Computed values

r²SCAN gives Ga2PAs (space group C2) a compression modulus of 80 GPa. PET-OMat-S (machine-learned potential) predicts that monoclinic In3P2As (space group Cm, monoclinic) has a compression modulus of 53 GPa.